As4 Ga4 In1 Sb1 [Imm2]
functional: r2SCAN+D3(BJ)
atomic volume: 24.7 Å³/atom